1. luzonite Ga3AlAs4 (space group P-43m), Co on Ga's site, an ordered alloy: r2SCAN cobalt Bader net charge at a total defect charge of -1 0.56 e
2. InAl3As4 (space group P-43m), Co on In's site, an ordered alloy: r2SCAN (remark: this charge state isn't settled) cobalt Bader net charge at a total defect charge of 0 0.51 e
3. CoCl2 (10-14) with one CoCl2 unit added, added Co atom (originally bonded to 4 Cl) carrying 2 CO, 1.49 nm² cell: r2SCAN+rVV10 Bader charge on Co 1.03 e, total Bader charge of the ligands 0.00 e, outward relaxation of the Co atom 0.67 Å, d_min(Co–surface) 2.24 Å, no. of Co-surface bonds left 3